Simulation summary

Crystal	Space group	Functional	Bulk modulus K [GPa]
La2PTe	P4/mmm	PET-OMAD-S (machine-learned potential)	66